{"formula": "Fe3SiZr2", "sg": "P6_3/mmc, #194", "case": "dilute Se impurity", "xc": "r2SCAN", "remark": "it replaces Si; with a chemical potential of -1.6 eV for the replaced atom", "heat of solution with respect to the pure elemental solute [eV]": -0.91}
{"formula": "Si3V5", "sg": "P6_3/mcm, #193", "case": "dilute B-for-Si substitution", "xc": "r2SCAN", "remark": "with a chemical potential of -0.92 eV for the replaced atom", "heat of solution with respect to the pure elemental solute [eV]": -0.24}
{"formula": "L10 FePt", "sg": "P4/mmm, #123", "case": "dilute Cu impurity", "xc": "r2SCAN", "remark": "it replaces Fe; with a chemical potential of -0.43 eV for the replaced atom", "heat of solution with respect to the pure elemental solute [eV]": -0.14}
{"formula": "C49 Si2Ti", "case": "dilute Sb impurity", "xc": "r2SCAN", "remark": "it replaces Si; with a chemical potential of -0.05 eV for the replaced atom", "heat of solution with respect to the pure elemental solute [eV]": 1.58}
{"formula": "V3S", "sg": "P42/nbc", "case": "dilute Cu solute", "xc": "r2SCAN", "remark": "it replaces S; with a chemical potential of -2.64 eV for the replaced atom", "heat of solution with respect to the pure elemental solute [eV]": 0.22}
{"formula": "epsilon-NTa", "sg": "P-62m, #189", "case": "dilute Sb impurity", "xc": "r2SCAN", "remark": "it replaces Ta; with a chemical potential of -1.69 eV for the replaced atom", "heat of solution with respect to the pure elemental solute [eV]": 3.12}
{"formula": "fcc Cu", "case": "dilute W impurity", "xc": "r2SCAN", "remark": "it replaces Cu", "heat of solution with respect to the pure elemental solute [eV]": 2.49, "solution energy E_sol at solute saturation [eV]": 2.49, "volume change [Å³ per solute atom]": 6.2, "solute magnetic moment [μ_B]": 0.2, "vacancy–solute binding energy at the most strongly binding neighbor site [eV]": -0.03}
{"formula": "antiperovskite AlNTi3", "case": "dilute Co impurity", "xc": "r2SCAN", "remark": "it replaces Al; with a chemical potential of -0.78 eV for the replaced atom", "heat of solution with respect to the pure elemental solute [eV]": -0.37}